{"compound": "InZnSiN3", "space_group": "Cc", "method": "r²SCAN", "mean nearest-neighbour (NN) distance of indium for a coordination number of 5 [Å]": 2.330}